{"compound": "V2NiCu", "space_group": "P4/mmm", "system": "neutral antisite vanadium on the Ni sublattice, 36-atom supercell, referenced to the pure elements", "method": "PBEsol", "E_form [eV]": 1.11}
{"compound": "MgZr2Pd9", "space_group": "P4/mmm", "system": "neutral Zr-on-Pd antisite (site 3 of 4), 24-atom cell, from the pure elements", "method": "r2SCAN-L", "remark": "doubtful: it includes the strain energy of another functional's geometry", "E_form [eV]": 1.88}
{"compound": "Ca3SnSe4", "space_group": "Cmmm", "system": "neutral Ca interstitial (Ca_i), 32-atom supercell, referenced to the pure elements", "method": "HSE06", "remark": "doubtful: it includes the strain energy of another functional's geometry", "E_form [eV]": 1.20}
{"compound": "La2Ir3PdAl4", "space_group": "P-4m2", "system": "neutral Al interstitial (Al_i), 40-atom supercell, referenced to the pure elements", "method": "OFR2", "remark": "doubtful: it includes the strain energy of another functional's geometry", "E_form [eV]": 2.08}
{"compound": "Ba2Pd6BSb", "space_group": "C2/m", "system": "neutral vacant Ba site (Va_Ba), 30-atom supercell, referenced to the pure elements", "method": "r2SCAN", "E_form [eV]": 3.51}
{"compound": "ordered InP0.2As0.2Sb0.6", "space_group": "Imm2", "system": "neutral vacant In site (Va_In) (site 4 of 5), 30-atom supercell, referenced to the pure elements", "method": "PET-MAD-S 1.6 (machine-learned potential)", "E_form [eV]": 3.13}
{"compound": "Sc3ZnGa2", "space_group": "P4/mmm", "system": "neutral Ga vacancy, 24-atom cell, from the pure elements", "method": "rVV10", "remark": "doubtful: it includes the strain energy of another functional's geometry", "E_form [eV]": 1.55}
{"compound": "Ti10FeSb5", "space_group": "C2", "system": "neutral Ti vacancy (15-fold site), 32-atom cell, from the pure elements", "method": "MACE-MPA-0 (machine-learned potential)", "E_form [eV]": 1.51}
{"compound": "K2HfTaO6", "space_group": "Fm-3m", "system": "neutral vacant K site (Va_K), 40-atom supercell, referenced to the pure elements", "method": "HSE06", "remark": "doubtful: it includes the strain energy of another functional's geometry", "E_form [eV]": 5.42}
{"compound": "Ta7W5", "space_group": "Cmmm", "system": "neutral antisite Ta on the W sublattice (Ta_W) (next to 8 Ta), supercell size: 24 atoms, chemical potential limit: W-rich", "method": "r2SCAN+SOC", "remark": "doubtful: it includes the strain energy of another functional's geometry", "E_form [eV]": 0.44}
{"compound": "Rh3PtGa2", "space_group": "P2/m", "system": "neutral antisite Ga on the Pt sublattice (Ga_Pt), 24-atom supercell, referenced to the pure elements", "method": "PBEsol", "E_form [eV]": -0.95}
{"compound": "TiCrIr6", "space_group": "P-6m2", "system": "neutral Cr-on-Ir antisite (site 1 of 2), 24-atom cell, from the pure elements", "method": "PBEsol", "E_form [eV]": 0.64}